Computed values

Formula & Symmetry & Case & Functional & Remark & Result \\
\hline
LuPtSn & P-62m & +1% biaxial strain in the (0001) plane & DFT (PBE) & - & density of electronic states g(E) within roughly 0.2 eV on either side of the Fermi level 0.372 states/eV per atom; E_strained − E_unstrained 1.484 meV per atom; mean in-plane stress (negative in compression) 1.017 GPa \\
BaSrHf2O6 & P4/mmm & -1.5% biaxial strain in the (110) plane & PET-OMAD-S (machine-learned potential) & - & E_strained − E_unstrained 6.621 meV per atom; mean in-plane stress (negative in compression) -5.166 GPa \\
Au₇Cu₃ & C2 & +1.5% biaxial strain in the (100) plane & DFT (PBE) & doubtful: the k-mesh, or the interpolation on it, may be too coarse & density of electronic states g(E) within roughly 0.2 eV on either side of the Fermi level 0.338 states/eV per atom \\
ordered Sb₀.₅PAs₀.₅Ga & Imm2 & - & DFT (PBE) & - & cell volume per atom 25 Å3/atom \\
BaSrIrO₄ & I4mm & - & MACE-MPA-0 (machine-learned potential) & without LO-TO splitting & maximum zone-center phonon frequency (no LO-TO splitting) 555 cm^-1 \\
InAlO₃ & C2/m & - & HSE06@PBE & - & calculated lowest direct bandgap 3.812 eV \\
W₂Mo₂BP & P2₁ & +1% uniaxial strain along [100] & optB86b-vdW & - & density of electronic states g(E) within roughly 0.4 eV on either side of the Fermi level 0.556 states/eV per atom \\
ordered Ge₀.₁₂₅Si₀.₈₇₅ & R3 & - & DFT-LDA & - & density of electronic states g(E) within roughly 0.2 eV on either side of the Fermi level 0.124 states/eV per atom \\
ZnSiN₂ (zinc silicon nitride) & P3m1 & +0.75% biaxial strain in the (0001) plane & PBE0@PBE & - & calculated lowest direct bandgap 2.705 eV \\
LaYAl2O6 & P4/mmm & - & HSE06@PBE & - & calculated lowest direct bandgap 5.356 eV \\
W2Mo2S3Se5 & P3m1 & at 8 GPa & PBE+D3(BJ) & - & calculated energy gap 0.2 eV \\
Zr₂Ir & I4/mcm & +1% biaxial strain in the (001) plane & r2SCAN meta-GGA & - & cell volume per atom 21 Å3/atom \\